Simulation summary

formula; symmetry; system; theory; remark; substitution energy [eV]
Cr3Si-type V₃Ge; -; Mo_{Ge}, 1 in 8; r²SCAN; -; 1.23
InSiS₃; P3̄1m; Sb_{Si}, 1 in 6; LDA; doubtful: it includes the strain energy of another functional's geometry; 2.15
C15 TiCo2; Fd-3m; Au substituting for Co, 1 in 16; PET-OMat-S (machine-learned potential); -; 0.68
scheelite-type barium tungstate; I4₁/a; Bi_{W}, 1 in 4; BEEF-vdW; doubtful: it includes the strain energy of another functional's geometry; 8.65
Hf₂Nb₂VC₅; R3̄m; Mo_{Nb}, 1 in 8; HSE; doubtful: it includes the strain energy of another functional's geometry; 1.53
Ti2CrIr; P4/mmm; Ag substituting for Ir, 1 in 8; r²SCAN; doubtful: the cells may be in different spin or electronic states, so their differences needn't come from the stated change; 1.86
Ba₄O₃; P4̄3m; Sr_{Ba}, 1 in 16; PET-OMat-S (machine-learned potential); -; -0.17
MgZrRhZn; F4̄3m; Cd_{Mg}, 1 in 8; GGA-PBEsol; -; 0.38
CrMnAs; P4/nmm; Fe_{Mn}, 1 in 8; HSE; doubtful; 0.76
Li₂MgIr; P4̄3m; Ca_{Mg} (next to 4 Ir, 4 Li and 6 Mg), 1 in 8; r²SCAN; -; 0.51
Hf2AuN; P63/mmc; Sb substituting for Au, 1 in 8; r2SCAN+D3(BJ)-ATM+SOC; doubtful: it includes the strain energy of another functional's geometry; 0.15
Zr₂CrZn; P4/mmm; Ni_{Cr}, 1 in 8; r2SCAN+rVV10; -; -3.07
TiPdSi; Pnma; Ag_{Pd}, 1 in 8; AM05; doubtful: it includes the strain energy of another functional's geometry; 1.78
Ti₉In₃O₂; P3̄m1; Zr_{Ti} (13-fold site), 1 in 18; GGA-PBEsol; -; 0.10
W4MoGe5Si5; P1; Bi substituting for Ge (next to 2 Ge, 3 Si and 5 W), 1 in 10; vdW-DF3-opt1; doubtful: it includes the strain energy of another functional's geometry; 2.97
ordered HgS₀.₁₂₅Te₀.₈₇₅; Fmm2; vanadium substituting for mercury (site 2 of 4), 1 in 16; r²SCAN; -; -0.11